clean Ir(111), band of the Ir-H stretch of IrH bonded to 9 Ir (one mode per cell) at the reacting site before the step C5H5* + H* → CpH (earlier: CpH dissociates at a bond to H), supercell cross-section 1.0 nm² by r2SCAN+rVV10 -> mean bond length ⟨r⟩ of the stretching bonds 1.593 Å, interatomic force constant along the bond axis, from the Cartesian Hessian 16.3 eV/Å²
amorphous In-Ga-Zn oxide (In:Ga:Zn = 2:3:1), O atom (neighbours Ga at 1.86 Å (which has 5 O), Ga at 1.87 Å (4 O), Ga at 1.93 Å (5 O)), defect-free, quenched sample 4, 1 eV broadening, energy scale calibrated to ZnO's measured peak by LAK with a full core hole on r2SCAN geometries (remark: such values missed their lab check; a learned potential made the glass) -> onset energy of the oxygen K-edge NEXAFS spectrum at the 0.25 Mb level 533.35 eV, centroid energy of the O K-edge absorption spectrum between 528 and 548 eV 538.52 eV, O K-edge XAS peak position (1st of 2 peaks) 536.1 eV, O K-edge XAS peak position (peak 2 of 2) 542.6 eV
gaseous BCl3(NMe3), name: trichloro(trimethylamine)boron by binary-encounter-Bethe (BEB) theory on G0W0 levels//ωB97X-D3(BJ) (remark: not checked against measurements) -> electron-impact total ionization cross section (TICS) at 12 eV 0.715 Å², electron-impact total ionization cross section (TICS) at 15 eV 3.22 Å², electron-impact total ionization cross section (TICS) at 20 eV 8.54 Å², electron-impact total ionization cross section (TICS) at 30 eV 16.2 Å², electron-impact total ionization cross section (TICS) at 50 eV 22.4 Å², electron-impact total ionization cross section (TICS) at 70 eV 23.5 Å²
clean amorphous Al$_2$O$_3$ surface, one impact of a neutral 35 eV Ar atom, incident along the normal, aimed at a point 0.1 Å from the middle of the widest gap between the top atoms, trajectory axis 0.60 Å from O sitting 1.6 Å below the top and 1.78 Å from Al sitting 1.7 Å below the top, slab temperature 0 K by r2SCAN molecular dynamics (remark: not checked against measurements; one trajectory, not a mean; a learned potential made the glass) -> reflected Ar kinetic energy 2.91 eV, kinetic energy of reflected argon normalised to its impact energy (E/E$_0$) 8.3 %, outgoing angle of the reflected argon atom with respect to the surface normal 21 °, scattering angle of reflected Ar relative to the incident direction 159 °
zinc oxide ZnO, S-for-O substitution neighboring a Cu-for-Zn substitution, charge +1, spin 1, about Cs symmetry, nucleus: O with 4 Zn at 1.95 to 1.98 Å, 5.39 Å from the atom with the most spin by HSE -> PAW-sphere p spin population of the atom 0.016 electrons
bare rutile TiO2(110), C atom (in CHO2; bonded to H and 2 O) of reacted HCOOH (split into CHO2 (on Ti) and H (on O)), coverage 0.87 per nm² by r2SCAN on r2SCAN+rVV10 geometries (remark: other products may be lower; less sure, as electrons probably drifted into a level that the hole pulls down) -> C Bader charge (core-hole state, incl. hole charge) 0.50 e, change in adsorbate Bader electron population from the ground state to the core-hole state (overestimates electron transfer) 0.36
pyridine adsorbed on GaN(0001), with three Cl for every four top Ga atoms, molecular adsorption, coverage 0.95 nm⁻² by ωB97M-V//r2SCAN+rVV10 (remark: not checked against measurements; the slab has an unscreened polarization field) -> energy of adsorption, negative when adsorption is favorable -0.46 eV
the aqueous oxidation of the Si-As bond of SiH2(OH)-AsH2 (a cluster model of arsenic-doped silicon) by peracetic acid with HF, 3 further explicit waters, etchant at 1 mol/L, its parts already together, multistep oxidation by PBE0-D3(BJ)/SMD//B3LYP-D4 (remark: this method missed its lab check) -> ΔG‡(25 °C, largest rise from reactants or any earlier minimum) 71.3 kJ/mol, log10(k$_{Eyring}$/s⁻¹) per bond at 25 °C with 1 mol/L pre-associated etchant 0.3